harmonic transition-state theory on optB88-vdW//rev-vdW-DF2 run on reaction Ni(iPr-amd)2* → Ni(iPr-amd)* + iPr-amd* on Al/Ni-terminated NiAl(110) precovered with 7.3 CH3 per nm², 1.64 nm² cell, iPr-amd: N,N'-diisopropylacetamidinate (remark: the same calculation in rev-vdW-DF2 missed its lab check on clean surfaces' barriers; the barrier may be too high, as the path starts above the reactants' lowest state; only an estimate, as no saddle converged; may be too fast, as any rise to the separated fragments isn't counted) finished: log10 of the forward rate constant in s⁻¹ (200 °C) = -16.7, log10 of the forward rate constant in s⁻¹ (300 °C) = -11.8, log10 of the forward rate constant in s⁻¹ (400 °C) = -8.3, log10 of the reaction probability per collision from the gas (300 °C, if the layer doesn't block it) = -18.8
harmonic transition-state theory on r2SCAN+rVV10//rev-vdW-DF2 run on Al(C2H5)2(Cp)* → Al(C2H5)(Cp)* + C₂H₅* on the Al/Rh-terminated RhAl(110) surface (remark: the same calculation in rev-vdW-DF2 missed its lab check on barriers; an adsorbate's ring lies on the surface, and has nearly left its metal) finished: log10 of the forward rate constant in s⁻¹ (200 °C) = 10.8, log10 of the forward rate constant in s⁻¹ (300 °C) = 11.2, log10 of the forward rate constant in s⁻¹ (400 °C) = 11.5, log10 of the backward rate constant in s⁻¹ (300 °C, per site at unit coverages) = 9.2